{"compound": "Bi2LuO4Cl", "space_group": "P4/mmm, No. 123", "method": "PET-OMAD-S (machine-learned potential)", "elastic modulus C44 [GPa]": 23.25, "isotropic Poisson ratio (VRH)": 0.234, "vL (polycrystal) [km/s]": 3.896, "polycrystalline transverse sound velocity [km/s]": 2.294, "Debye temperature from elastic constants [K]": 298.3}
{"compound": "Si2GeSn", "space_group": "P-4m2, No. 115", "system": "(001) biaxial strain, ε = +1%", "method": "PBEsol", "elastic modulus C44 [GPa]": 55.27, "strain energy per atom [meV/atom]": 1.759, "average in-plane stress (tensile positive) [GPa]": 1.168, "isotropic Poisson ratio (VRH)": 0.223, "vL (polycrystal) [km/s]": 5.444, "polycrystalline transverse sound velocity [km/s]": 3.252}
{"compound": "Al3PN2", "space_group": "I-4m2, No. 119", "method": "PBEsol", "elastic modulus C44 [GPa]": 95.24, "isotropic Poisson ratio (VRH)": 0.292, "Vickers hardness (empirical model) [GPa]": 10.71, "vL (polycrystal) [km/s]": 9.053, "polycrystalline transverse sound velocity [km/s]": 4.910, "Debye temperature from elastic constants [K]": 690.7}
{"compound": "MoHfN2", "space_group": "P-6m2, No. 187", "method": "SevenNet-0 (machine-learned potential)", "elastic modulus C44 [GPa]": 61.38, "isotropic Poisson ratio (VRH)": 0.383, "vL (polycrystal) [km/s]": 6.979, "polycrystalline transverse sound velocity [km/s]": 3.035, "Debye temperature from elastic constants [K]": 462.6}
{"compound": "Cu2Mg", "space_group": "P6/mmm, No. 191", "observed": "Cu2Mg (C15, Fd-3m): Debye temperature = 336 K (from elastic constants)", "method": "PET-OMat-S (machine-learned potential)", "elastic modulus C44 [GPa]": 26.84, "isotropic Poisson ratio (VRH)": 0.323, "vL (polycrystal) [km/s]": 4.613, "polycrystalline transverse sound velocity [km/s]": 2.359, "Debye temperature from elastic constants [K]": 323.0}
{"compound": "Al2Re", "space_group": "P6_3/mmc, No. 194", "method": "PET-OMat-S (machine-learned potential)", "elastic modulus C44 [GPa]": 168.4, "isotropic Poisson ratio (VRH)": 0.309}
{"compound": "PtZrGe", "space_group": "F-43m, No. 216", "method": "SCAN", "elastic modulus C44 [GPa]": 85.56, "isotropic Poisson ratio (VRH)": 0.300, "vL (polycrystal) [km/s]": 5.055, "polycrystalline transverse sound velocity [km/s]": 2.703, "Debye temperature from elastic constants [K]": 336.4}
{"compound": "IrCuAl3", "space_group": "P3m1", "method": "PET-OMat-S (machine-learned potential)", "elastic modulus C44 [GPa]": 69.30, "isotropic Poisson ratio (VRH)": 0.265, "vL (polycrystal) [km/s]": 5.658, "polycrystalline transverse sound velocity [km/s]": 3.202, "Debye temperature from elastic constants [K]": 424.7}